1. cobalt monoboride (110) [I41/amd], 4.1 Å thick film: DFT (PBEsol) surface energy σ 2.4 J/m^2